DFT results

[r²SCAN+rVV10] HfO₂ in the polar orthorhombic Pca2_1 structure with Sr replacing 3.12% of the cations and O vacancies on 1.56% (compensating) and 3.12% (uncompensated) of the O sites, unstressed, one Hf₃₁SrO₆₁ SQS, uniform polarization inversion, polar → tetragonal → reversed polar: volume per cation site (TS) = 33.31 Å3, calculated band-gap energy (at the transition state) = 1.81 eV
[r²SCAN+rVV10] polar orthorhombic (Pca21) Hf0.5Zr0.5O2 with Ba on 3.12% of the cation sites and compensating vacancies on 1.56% of the O sites, (001) film at -3% biaxial strain, one quasi-random Zr16Hf15BaO63 cell, uniform polarization reversal with the polar and spacer layers swapping roles: volume per cation site (TS) = 32.52 Å3, calculated band-gap energy (at the transition state) = 4.23 eV
[r²SCAN+rVV10] rock salt GaN with Fe on 8.33% of the cation sites, stress-free, one quasi-random Ga44Fe4N48 cell (remark: an electronic state is unsure): V per cation = 18.72 Å3, M_tot per cell (spin only, FM start) = 20 μB
[r²SCAN+rVV10] antipolar orthorhombic Pbca Hf₀.₅Zr₀.₅O₂ with cation fractions of 6.25% calcium and 12.5% tantalum, cell and ions relaxed to zero stress, single Hf₁₃Zr₁₃Ta₄Ca₂O₆₄ SQS cell: V per cation = 33.24 Å3